ordered K0.25Na0.75I (Cmmm); PBEsol; wavenumber of the lowest-lying optical phonon at the Brillouin zone centre (negative if imaginary): 32.33 1/cm
AgRh2Ge (Fm-3m); PBEsol+SOC; wavenumber of the lowest-lying optical phonon at the Brillouin zone centre (negative if imaginary): 154.5 1/cm
ZrW2CrN2 (P4mm); MACE-MPA-0 (machine-learned potential); wavenumber of the lowest-lying optical phonon at the Brillouin zone centre (negative if imaginary): 72.34 1/cm
Sn4CuAg2Co (P3m1); PET-OMat-S (machine-learned potential); wavenumber of the lowest-lying optical phonon at the Brillouin zone centre (negative if imaginary): 50.26 1/cm
NiAuSn (F-43m); SevenNet-0 (machine-learned potential); wavenumber of the lowest-lying optical phonon at the Brillouin zone centre (negative if imaginary): 58.92 1/cm
ZrNiSi2 (Pmn21); SevenNet-0 (machine-learned potential); wavenumber of the lowest-lying optical phonon at the Brillouin zone centre (negative if imaginary): 104.8 1/cm
YPt2Ge2 (P4/nmm); PBEsol; wavenumber of the lowest-lying optical phonon at the Brillouin zone centre (negative if imaginary): 48.42 1/cm
Cu2InBTe4 (I-4); SevenNet-0 (machine-learned potential); wavenumber of the lowest-lying optical phonon at the Brillouin zone centre (negative if imaginary): 46.13 1/cm
TaSrSb2 (R-3m); MACE-MPA-0 (machine-learned potential); wavenumber of the lowest-lying optical phonon at the Brillouin zone centre (negative if imaginary): 83.25 1/cm
Ga3Ni4Mg (R-3m); MACE-MPA-0 (machine-learned potential); wavenumber of the lowest-lying optical phonon at the Brillouin zone centre (negative if imaginary): 78.95 1/cm
Ta2Cd (Fmmm); PBEsol; wavenumber of the lowest-lying optical phonon at the Brillouin zone centre (negative if imaginary): 59.25 1/cm
Ta3Nb2CrC6 (P3m1); PET-OMat-S (machine-learned potential); wavenumber of the lowest-lying optical phonon at the Brillouin zone centre (negative if imaginary): 67.69 1/cm
VTiO3 (Pm-3m); PET-OMat-S (machine-learned potential) (remark: not the ground state); wavenumber of the lowest-lying optical phonon at the Brillouin zone centre (negative if imaginary): -240.6 1/cm
AlGa4AgSe8 (P-42m); PBEsol; wavenumber of the lowest-lying optical phonon at the Brillouin zone centre (negative if imaginary): 40.36 1/cm
Cr2CoGe (P4/mmm); HSE03; wavenumber of the lowest-lying optical phonon at the Brillouin zone centre (negative if imaginary): 93.12 1/cm
TaMo6 (Fmmm); PBEsol; wavenumber of the lowest-lying optical phonon at the Brillouin zone centre (negative if imaginary): 60.27 1/cm
AlNiAg2Sc4 (R-3m); PBEsol; wavenumber of the lowest-lying optical phonon at the Brillouin zone centre (negative if imaginary): 47.85 1/cm
InPt6Mn (P4/mmm); SevenNet-0 (machine-learned potential); wavenumber of the lowest-lying optical phonon at the Brillouin zone centre (negative if imaginary): 53.93 1/cm
Ni4EuSb2 (P4_2/mnm); MACE-MPA-0 (machine-learned potential); wavenumber of the lowest-lying optical phonon at the Brillouin zone centre (negative if imaginary): 60.19 1/cm
LiTaOsSn (F-43m); PET-OMAD-S (machine-learned potential); wavenumber of the lowest-lying optical phonon at the Brillouin zone centre (negative if imaginary): 141.1 1/cm
SnCoIrMn (F-43m); HSE12s; wavenumber of the lowest-lying optical phonon at the Brillouin zone centre (negative if imaginary): 148.7 1/cm
AlCr2HfC2 (P6_3/mmc); PBEsol; wavenumber of the lowest-lying optical phonon at the Brillouin zone centre (negative if imaginary): 51.41 1/cm
NiCoAg5Fe3 (Pm); PET-OMat-S (machine-learned potential); wavenumber of the lowest-lying optical phonon at the Brillouin zone centre (negative if imaginary): 92.71 1/cm
XeC2O4F2 (C2/m), -4.5% biaxial strain in the (100) plane; rVV10; wavenumber of the lowest-lying optical phonon at the Brillouin zone centre (negative if imaginary): 42.25 1/cm